Q: What does HSE06 give for magnesium indium selenide (MgIn2Se4) (space group P-42m)?
A: The calculated band gap is 2.04 eV.

Task: estimate the PBEsol result for InMnVH6 (space group P312).
Answer: net magnetic moment 0.11 μB/atom

Task: estimate the r2SCAN+rVV10 result for Pt8Ga (space group I4/mmm).
Answer: volume 14.9 Å³/atom

Task: estimate the r2SCAN result for Ni4Ag (space group Immm).
Answer: volume 11.9 Å³/atom

Task: estimate the r2SCAN result for Li2SiS3 (space group Cc).
Answer: volume 19.5 Å³/atom

Task: estimate the r2SCAN result for Cd2SSe (space group I4_1/amd) (+0.75% biaxial strain in the (001) plane).
Answer: lattice constant a 5.618 Å, lattice constant c 11.07 Å, density 6.388 g/cm³, mean distance to the nearest neighbour 2.719 Å, shortest distance from Cd to its first shell of neighbours 2.689 Å and longest distance from Cd to its first shell of neighbours 2.845 Å

Q: What does LDA give for Li5PTe (space group P4/mmm)?
A: The calculated smallest direct gap is 1.604 eV.

Q: What does HSE06 give for AuIn2 (space group Fm-3m) (+1% biaxial strain in the (110) plane, other dimensions held)?
A: The density of states within about 0.2 eV of the Fermi level is 0.311 states/eV per atom, the mean Fermi velocity is 13.78 10⁵ m/s, the energy relative to the unstrained cell is 2.050 meV/atom and the mean in-plane stress, positive in tension is 1.029 GPa.

Task: estimate the PET-OMAD-S (machine-learned potential) result for Cd2PbHgSTe3 (space group Pm) (remark: doubtful: the cell and its end members may not have kept one structure).
Answer: energy of mixing from Cd3HgSTe3 and Pb3HgSTe3 in the Pm structure 12.51 meV/atom

Task: estimate the r2SCAN+D3(BJ) result for InAlGa2TeSe3 (space group Cm) (-0.8% biaxial strain in the (100) plane).
Answer: lattice constant a 17.04 Å, lattice constant b 3.859 Å, lattice constant c 6.689 Å, density 4.916 g/cm³, mean distance to the nearest neighbour 2.510 Å and shortest distance from In to its first shell of neighbours 2.575 Å

Q: What does WC give for RbCrTe2 (space group R3m)?
A: The largest spin moment on one atom is 3.229 μB.

Q: What does PBEsol give for Li4CdN2 (space group R-3m)?
A: The bulk modulus is 67 GPa.

Task: estimate the r2SCAN result for CsGaTe2 (space group P4_2/m).
Answer: calculated smallest direct gap 1.986 eV

Task: estimate the MACE-MPA-0 (machine-learned potential) result for Li2TaBiO6 (space group R3).
Answer: elastic constant C44 83.80 GPa, Poisson's ratio (Hill average) 0.218, longitudinal speed of sound in a polycrystal 5.287 km/s, transverse speed of sound in a polycrystal 3.173 km/s and elastic Debye temperature 461.5 K

Task: estimate the GFN1-xTB (tight binding) result for Al3Ga2As5 (space group R3m).
Answer: shear modulus (Hill average) 28.94 GPa, Young's modulus (Hill average) 75.19 GPa, elastic constant C11 107.7 GPa, elastic constant C12 43.47 GPa, elastic constant C13 36.59 GPa and elastic constant C33 112.7 GPa

Q: What does HSE06 give for GaAlIn2Sb4 (space group Cm)?
A: The mean electron effective mass is 0.04 m_e.

Q: What does GAM give for SnGe (space group R-3m) (+1% biaxial strain in the (0001) plane)?
A: The density of states within about 0.2 eV of the Fermi level is 0.200 states/eV per atom, the mean Fermi velocity is 4.562 10⁵ m/s, the energy relative to the unstrained cell is 1.292 meV/atom and the mean in-plane stress, positive in tension is 0.734 GPa.

Q: What does PBEsol give for Ba4SiGeS4Se4 (space group Pm) (+0.75% uniaxial strain along [010]) (remark: without LO-TO splitting)?
A: The highest zone-center phonon frequency is 510 cm-1.

Q: What does r2SCAN give for NbNi4 (space group I4/m)?
A: The density is 9.260 g/cm³, the mean distance to the nearest neighbour is 2.497 Å, the lattice constant a is 5.751 Å, the lattice constant c is 3.553 Å and the mean distance from the Ni site to its 12 nearest neighbours is 2.549 Å.

Q: What does r2SCAN+rVV10 give for Sc2Co3Ga (space group R-3m) (+1% uniaxial strain along [1-100])?
A: The volume is 13.8 Å³/atom.

Q: What does rev-vdW-DF2 give for AlB (space group R-3m)?
A: The calculated band gap is 0.00 eV.

Q: What does r2SCAN give for Mg2SnGeN4 (space group Pmn2_1)?
A: The lattice constant a is 6.532 Å, the lattice constant b is 5.856 Å, the lattice constant c is 5.329 Å, the density is 4.822 g/cm³ and the mean distance to the nearest neighbour is 1.939 Å.

Q: What does r2SCAN+SOC give for BaRh3B2 (space group P6/mmm) (+2% biaxial strain in the (0001) plane, other dimensions held)?
A: The density of states within about 0.2 eV of the Fermi level is 0.282 states/eV per atom, the energy relative to the unstrained cell is 14.85 meV/atom and the mean in-plane stress, positive in tension is 8.064 GPa.

Task: estimate the SevenNet-l3i5+D3(BJ) (machine-learned potential) result for BaCaLaNbO6 (space group Cm).
Answer: volume 15.3 Å³/atom